At the MS0 level, SSeTeY2 [#44] shows a mixing energy relative to Y2Se2Te and Y2S2Te in the Immm structure of 12.31 meV atom⁻¹.

At the DFT-HSE06 level, ClHORb2 [#11] shows a volume of 25 Å³/atom.

At the DFT-HSE06 level, neutral antisite Cu on the Sc sublattice (14-fold site) in CuRh3Sc4 [#123] (32-atom host supercell, chemical potentials taken from the elemental phases) (remark: doubtful: it includes the strain energy of another functional's geometry) shows a defect formation enthalpy ΔHf of 1.7 eV.

According to DFT-HSE06, P substituting for C (site 1 of 6) in Hf2Mo2C3Si [P3m1] (16.7% P) has a density of electronic states g(E) within roughly 0.4 eV on either side of the Fermi level of 0.352 states/eV per atom.

According to r2SCAN+SOC, the (100) surface of InAl4N5 [I-4] (14.2 Å film) has an electron affinity of 4.7 eV.

According to DFT-HSE06, a (110)-oriented surface of BaCaZn [#129] (slab thickness = 10.9 Å) (remark: doubtful: it includes the strain energy of another functional's geometry) has a surface formation energy of 0.4 J m⁻².

According to DFT-r2SCAN, a neutral He interstitial in Hf6InN [#148] (supercell size: 32 atoms) has a density of electronic states g(E) within roughly 0.4 eV on either side of the Fermi level of 0.679 states/eV per atom.

At the DFT-HSE06 level, Ni substituting for Cu (site 2 of 2) in Cu6InSn [P-6m2] (1 in 18) (remark: doubtful) shows a density of electronic states g(E) within roughly 0.4 eV on either side of the Fermi level of 0.241 states/eV per atom.